Simulation summary

monoclinic TlInPbBr2I2 [Cm]
functional: r2SCAN+rVV10
electron effective mass m*: 0.49 m0

tetragonal Al5PAs4 [I-4]
functional: DFT (PBEsol)
remark: doubtful
electron effective mass m*: 0.31 m0

tetragonal Na2CdSnO4 [I-4]
functional: DFT (r2SCAN)
electron effective mass m*: 0.35 m0

CaCu2Se2 [P-3m1]
functional: DFT (r2SCAN)
electron effective mass m*: 0.15 m0

tetragonal K2Ca2AsP [P-4m2]
functional: WC
electron effective mass m*: 0.22 m0

monoclinic Th4N4ClF3 [Cm]
functional: r2SCAN+SOC
remark: doubtful
electron effective mass m*: 1.14 m0

tetragonal Mg2CdZnTe4 [P-4m2]
functional: SCAN
electron effective mass m*: 0.15 m0

triclinic I8BrCl3 [P1]
functional: optB86b-vdW
electron effective mass m*: 0.85 m0

rhombohedral In2Sb2S3Se3 [R3m]
functional: HSE06+D3(BJ)
electron effective mass m*: 0.24 m0

tetragonal LuBiO2I2 [P4mm]
functional: HSE06+D3(BJ)
electron effective mass m*: 0.25 m0

cubic KNaSrSn [F-43m]
functional: TASK
electron effective mass m*: 0.34 m0

monoclinic Cs2CaCd2Te4 [C2/m]
functional: WC
electron effective mass m*: 0.38 m0

tetragonal ScYN2 [P4/nmm]
functional: rSCAN
remark: doubtful
electron effective mass m*: 0.23 m0

monoclinic In2Si2TeS5 [Cm]
functional: r2SCAN+D3(BJ)
electron effective mass m*: 0.21 m0

tetragonal YInN2 [I41/amd]
functional: DFT (LDA)
electron effective mass m*: 0.20 m0

orthorhombic Ga4P2AsSb [Pmm2]
functional: DFT (LDA)
electron effective mass m*: 0.06 m0

Sr2ZnO3 [Immm]
functional: DFT (PBEsol)
remark: doubtful: two programs disagree under PBEsol
electron effective mass m*: 0.61 m0

orthorhombic BaSrZr2O6 [Imm2]
functional: DFT (LDA)
electron effective mass m*: 0.65 m0

InGaBr6 [C2]
functional: rVV10
electron effective mass m*: 0.32 m0

triclinic Cs3KH4O4 [P1]
functional: TASK
electron effective mass m*: 0.72 m0

orthorhombic KInS3 [Cmc21]
functional: DFT (PBEsol)
electron effective mass m*: 0.24 m0

monoclinic CuAu3F8 [C2/m]
functional: HSE06+D3(BJ)
electron effective mass m*: 2.38 m0

monoclinic Sr5Te4Se [C2/m]
functional: DFT (PBEsol)
remark: doubtful
electron effective mass m*: 0.34 m0

tetragonal InAl2P2As [I-4m2]
functional: DFT (PBEsol)
remark: doubtful
electron effective mass m*: 0.33 m0